CaLa₂Zn (Immm, No. 71); HISS; density of states within about 0.4 eV of the Fermi energy: 0.738 states/eV per atom
Ge3Se4 (C2/m), (110) surface, 7.1 Å film; DFT-PBEsol; γ_surf: 0.32 J/m^2
Mn₃NbTi₂ (P4/mmm, No. 123), neutral Mn-on-Ti antisite defect, supercell of 24 atoms; PBEsol+DMFT; largest lasting magnetic moment of any d shell in the paramagnetic regime: 2.117 μ_B; largest instantaneous d-electron local moment: 2.885 μ_B
Cl₃GeNa (R3c, No. 161), neutral Ge vacancy, supercell of 30 atoms; DFT-HSE06; computed electronic gap between occupied and empty levels: 2.503 eV
FeIn₂Ti₆ (P-62m, No. 189), neutral Ti vacancy (13-fold site), supercell of 27 atoms; DFT-PBEsol; density of states within about 0.4 eV of the Fermi energy: 1.175 states/eV per atom
As₄Cu₁₁SbSe₁₆ (P1, No. 1); DFT-PBEsol; density of states within about 0.4 eV of the Fermi energy: 0.454 states/eV per atom
N₂OTi₂ (P1, No. 1), neutral N vacancy (site 4 of 6), 30-atom supercell, elemental reference states; DFT (LDA) (remark: doubtful: it includes the strain energy of another functional's geometry); energy of formation: 1.75 eV
HfMg₂O₄ (Fd-3m, No. 227), N dopant on an O site, 3.12% N-doped; DFT-HSE06 (remark: doubtful: the cells may be in different spin or electronic states, so their differences needn't come from the stated change); computed widest band gap in the vicinity of the Fermi level: 3.114 eV; computed electronic gap between occupied and empty levels: 2.019 eV
BrH₂Lu (R-3m, No. 166), 2D sheet, 1-layer-thick film; rVV10; ΔEf: -1.12 eV/atom
Se₃Ta (P2₁/m, No. 11), Au dopant on a Ta site (site 1 of 2), 1 out of 12; PET-OMat-S (machine-learned potential) (remark: doubtful: it includes the strain energy of another functional's geometry); energy of substitution: 4.14 eV
GeO₄Sr₂ (Fddd, No. 70), (010) surface plane, d_slab = 7.8 Å; optB86b-vdW; computed minimum direct band gap: 2.334 eV
InScSe₂ (R3m, No. 160); DFT-PBEsol (remark: without LO-TO splitting); top zone-centre optical mode: 273 cm-1